First-principles data

[DFT-r2SCAN] c-Si, O–C defect pair (O_{i}–C_{i}), charge +1, Cs symmetry, local vibrational mode: the 3rd highest of 4: harmonic isotope shift ν(¹³C) − ν(¹²C) for substitution of the defect C atom = -0.8 cm⁻¹, isotopic shift in harmonic frequency when the defect's ¹⁶O is replaced by ¹⁸O = -34.1 cm⁻¹
[DFT-PBEsol] orthorhombic strontium nickel germanide (SrNiGe2) (space group Cmcm), r2SCAN-relaxed structure, c < a < b: average Fermi velocity = 5.53 ×10⁵ m/s
[B3LYP-D4/C-PCM] SiCN cluster model Si(CH3)(OH)2-NHSiH3 in the intermediate state of its Si–N bond-breaking reaction with HF in water, 3 further explicit waters, etchant at 1 mol/L, associative path; at this point: adduct: Si–N distance to the leaving group = 2.086 angstrom, length of the new Si-F bond = 1.714 angstrom, angle between the newly bound group and the leaving group at the reaction center = 174 degrees
[rev-vdW-DF2//r²SCAN+rVV10] dicobalt hexacarbonyl tert-butylacetylene adsorbed on bare monoclinic ZrO2(-111), coverage 0.75 per nm², reacted: 2 of its O on 1 Zr, 1 of its Co on 1 O, rearranged, and in the adsorbate 1 Co-C bond opened and 1 C-C and 1 Co-C bonds formed (remark: not checked against measurements; other products may be lower): E_ads for reactive adsorption from the gas phase (negative if exothermic) = -1.64 eV
[DFT-r2SCAN] a-InGaZnO (In:Ga:Zn = 2:2:1), O atom (bonded to 1 In, 1 Ga and 1 Zn at 1.81 to 2.20 Å), pristine structure from quench run 3 (remark: such values missed their lab check; a learned potential made the glass): NQCC C_Q for ¹⁷O = 5.46 MHz, electric field gradient asymmetry parameter = 0.04
[HSE06 ΔSCF on r²SCAN geometries] amorphous In-Ga-Zn oxide (In:Ga:Zn = 1:3:2), Ga atom (neighbours O at 1.83, 1.85 and 1.92 Å; H at 1.57 Å; nearest metal Ga at 2.88 Å; 1.57 Å from the defect) at an O vacancy holding one H (charge -1; as H on metal; the missing O was bonded to 1 In and 3 Ga; nearest metals Ga at 1.8 Å, Ga at 2.2 Å, In at 2.2 Å, Ga at 2.4 Å and Ga at 3.0 Å) (remark: not checked against measurements; a learned potential made the glass; metals trap two of the electrons, and in HSE06 such forms are almost never as stable as charge +1; includes a lasting rearrangement of the glass; without the cell's charged background, about 0.2 eV higher per unit of positive charge): Ga 2p core-level binding energy shift relative to the Ga average in the defect-free film = -0.22 eV
[DFT-HSE06] Al2O3 on InGaZn4O7 (both amorphous), Zn atom (bonded to 3 O at 1.86 to 1.94 Å; 3.4 Å from the defect's centre; 1.8 Å into the amorphous InGaZn4O7 from the interface) at an O vacancy with 2 N in place of 2 O beside it (charge +2; 1.2 Å into the amorphous Al2O3 from the interface) in a stack (remark: one small model of the interface; includes a wider rearrangement of the stack): q_IAO(Zn) in the ground state = 1.47 e
[DFT (LDA)] BaSnO3 perovskite, (001) film at +2% biaxial strain, space group Fmmm, pseudocubic axes a ≤ b, single domain at 0 K and fixed strain (remark: not checked against measurements; its symmetry isn't settled): Tr(ε_static)/3 = 22.0, total (electronic + ionic) out-of-plane dielectric constant = 18.6, εa(0) = 23.2, static permittivity in the b direction = 24.3, static permittivity εc = 18.6